First-principles data

the reaction Ru(Me-amd)2(CO)2* + H* → Ru(Me-amd)(CO)2* + HMe-amd* on Ru(10-15) precovered with 11.8 H per nm², 1.69 nm² cell, HMe-amd: N,N'-dimethylacetamidine, Me-amd: N,N'-dimethylacetamidinate / rev-vdW-DF2 (remark: the barrier may be far too high, as the path may not begin at the reactant's lowest pose; the barrier may be too low, as DFT didn't follow the whole path; DFT didn't follow the whole path) / ruthenium-nitrogen distance in the activated complex (bond being broken) 2.20 Å / length of the forming N-H bond in the transition state 1.74 Å / magnitude of the imaginary frequency at the transition state in the rigid-slab approximation 397 cm⁻¹ / net QTAIM charge on the adsorbate in the transition state -0.91 e / zero-point energy correction to the forward activation energy -0.04 eV